With DFT-PBEsol, we obtain for ZnHgV2O7 in C2 a median energy of the optical transitions of 5.375 eV and an energy of mixing from Zn2V2O7 and Hg2V2O7 in the C2/m structure of -1.518 meV/atom. Calculations on Mg4Se3O in #221 with DFT-r2SCAN yield a median energy of the optical transitions of 6.886 eV. With rev-vdW-DF2, we obtain for In2Ga2Te3S3 in #8 a median energy of the optical transitions of 3.571 eV and an energy of mixing from InGaS3 and InGaTe3 in the Cmc21 structure of 56.87 meV/atom. With DFT-HSE06, we obtain for Al2Ga4AsP5 in #1 a median energy of the optical transitions of 5.345 eV. With HSE06+D3(BJ), we obtain for Sb4As2S3Se6 in #2 a median energy of the optical transitions of 2.826 eV. With DFT-HSE06, we obtain for BeHg3S4 in #215 a median energy of the optical transitions of 5.547 eV. With r2SCAN0, we obtain for ordered Al1.5Ga2.5C3 in #6 a median energy of the optical transitions of 7.233 eV. With HSE12, we obtain for ScBiGa4Al2N8 in Pm a median energy of the optical transitions of 7.242 eV.